Compound	Method	Relative energy (starting structure = 0) [eV]
Si: silicon with 1 C, 1 N and 2 H added, and 1 Si removed, in charge state −1, structure 672ebb	DFT (r2SCAN)	-1.82